DFT results

bare Ru(0001) vs. a-SiO2 (4.1 OH/nm²), initial uptake of MoCl5 after the inhibitor bis(dimethylamino)dimethylsilane (100 Pa; a full layer wherever it stays), under 10 Pa of precursor by transition-state theory on optB88-vdW//r²SCAN+rVV10 (no better than guessing on published processes) (remark: r2SCAN+rVV10 missed its lab check on sticking probabilities; first steps on ideal surfaces, not a film's selectivity; one patch of a glass that a learned potential made; the slab has a lower form; this approach missed its lab check on selectivity; uptake on Ru(0001) is rough) -> log10 of the uptake rate ratio of Ru(0001) to SiO2 at 250 °C 6.6